Calculated properties

## NaBr2F8 (I422)
DFT-HSE06 results
sizes of the largest moments within atomic spheres (Br): 0.17 μB

## half-Heusler RhScTe
GW (G0W0 from r2SCAN) results
calculated least direct gap: 0.78 eV
calculated band gap with spin-orbit coupling: 0.71 eV
calculated least direct gap with spin-orbit coupling: 0.71 eV